With r2SCAN+rVV10, we obtain for ZrGeSb (P4/nmm) a volume of 21.0 Å3/atom.